Calculated properties

Compound & Case & Functional & Remark & Bader charge of Si (ground state) [e] & Bader charge of Si (with the core hole, counting its charge) [e] \\
\hline
α-cristobalite SiO2(101) with 4.9 Q³ silanols/nm² & surface Si atom (bonded to 3 O, and to O of the adsorbate; 1.9 Å below the adsorbate-free surface's top heavy atom) beside reacted butanal (turned into C4H9O2 (with OH from the slab, on Si)), coverage 0.61 per nm² & r2SCAN on r2SCAN+rVV10 geometries & other products may be lower & 3.23 & 3.50 \\